First-principles data

crystal	symmetry	case	theory	remark	result
rhombohedral LaAlO3	R-3c	Mg on Al's site next to interstitial H, in its lowest form at each charge	HSE06	rough, as the host's stress is far from linear; not checked against measurements	ε(0/-2) − E_VBM at ΔV/V = -1.5% (hydrostatic) 4.514 eV; ε(0/-2) − E_VBM at ΔV/V = +1.5% (hydrostatic) 4.418 eV; defect level E(0/-2) − E_v, (001) biaxial strain of +2% 4.319 eV; ε(0/-2) − E_VBM for the lowest-energy orientation under [100] uniaxial stress at -1% strain 4.377 eV
4H-silicon carbide	-	C-Ti pair (C_i–Ti_Si), charge-state-specific ground-state geometry	HSE06	not checked against measurements	ε(0/-1) − E_VBM at ΔV/V = -1.5% (hydrostatic) 2.277 eV; ε(0/-1) − E_VBM at ΔV/V = +1.5% (hydrostatic) 2.194 eV; defect level E(0/-1) − E_v, (001) biaxial strain of -2% 2.281 eV; defect level E(0/-1) − E_v, (001) biaxial strain of +2% 2.024 eV; ε(0/-1) − E_VBM for the lowest-energy orientation under [100] uniaxial stress at -1% strain 2.161 eV; ε(0/-1) − E_VBM for the lowest-energy orientation under [100] uniaxial stress at +1% strain 2.164 eV
monoclinic hafnium oxide	-	N-Ca pair (N_O–Ca_Hf), charge-state-specific ground-state geometry	HSE06	the supercell may bias an open shell's anisotropy; not checked against measurements	ε(+1/0) − E_VBM at ΔV/V = -1.5% (hydrostatic) 2.002 eV; ε(+1/0) − E_VBM at ΔV/V = +1.5% (hydrostatic) 2.152 eV; defect level E(+1/0) − E_v, (001) biaxial strain of -2% 2.117 eV; defect level E(+1/0) − E_v, (001) biaxial strain of +2% 2.121 eV; ε(+1/0) − E_VBM under [100] uniaxial stress at -1% strain 2.048 eV; ε(+1/0) − E_VBM under [100] uniaxial stress at +1% strain 2.098 eV
wurtzite GaN	P63mc	Fe on Ga's site next to Mg on Ga's site, in its lowest form at each charge	HSE06	not checked against measurements	ε(0/-1) − E_VBM at ΔV/V = -1.5% (hydrostatic) 0.613 eV; ε(0/-1) − E_VBM at ΔV/V = +1.5% (hydrostatic) 0.569 eV; defect level E(0/-1) − E_v, (001) biaxial strain of -2% 0.582 eV; defect level E(0/-1) − E_v, (001) biaxial strain of +2% 0.528 eV; ε(0/-1) − E_VBM for the lowest-energy orientation under [100] uniaxial stress at -1% strain 0.556 eV; ε(0/-1) − E_VBM for the lowest-energy orientation under [100] uniaxial stress at +1% strain 0.578 eV
alpha-alumina	-	Si-N pair (Si_Al–N_O), charge-state-specific ground-state geometry	HSE06	the supercell may bias an open shell's anisotropy; not checked against measurements	ε(+1/0) − E_VBM at ΔV/V = -1.5% (hydrostatic) 2.231 eV; ε(+1/0) − E_VBM at ΔV/V = +1.5% (hydrostatic) 2.260 eV; defect level E(+1/0) − E_v, (001) biaxial strain of -2% 2.167 eV; defect level E(+1/0) − E_v, (001) biaxial strain of +2% 2.128 eV; ε(+1/0) − E_VBM for the lowest-energy orientation under [100] uniaxial stress at -1% strain 2.231 eV; ε(+1/0) − E_VBM for the lowest-energy orientation under [100] uniaxial stress at +1% strain 2.230 eV
wurtzite aluminum nitride	P6_3mc	Zn-Li pair (Zn_Al–Li_Al), charge-state-specific ground-state geometry	HSE06	the pair may not be bound; not checked against measurements	ε(-1/-2) − E_VBM at ΔV/V = -1.5% (hydrostatic) 1.652 eV; ε(-1/-2) − E_VBM at ΔV/V = +1.5% (hydrostatic) 1.655 eV; defect level E(-1/-2) − E_v, (001) biaxial strain of -2% 1.876 eV; defect level E(-1/-2) − E_v, (001) biaxial strain of +2% 1.448 eV; ε(-1/-2) − E_VBM for the lowest-energy orientation under [100] uniaxial stress at -1% strain 1.708 eV; ε(-1/-2) − E_VBM for the lowest-energy orientation under [100] uniaxial stress at +1% strain 1.631 eV